When N-decorated O vacancy near the interface of amorphous HfO2 on amorphous In3GaZn2O8 (within non-crystalline In3GaZn2O8, 0.5 Å from interface no. 2) is calculated with TASK (remark: one site in one model; a metastable level in HSE06; the glass itself may hold the carrier; the defect moves or rebonds away from this site; includes a wider rearrangement of the stack; the same calculation in HSE06 missed its lab check), the defect level (+5/+4) above EV of a-In3GaZn2O8 is 1.11 eV, the defect level (+3/+2) above EV of a-In3GaZn2O8 is 0.53 eV and the defect level (+2/+1) above EV of a-In3GaZn2O8 is 0.32 eV.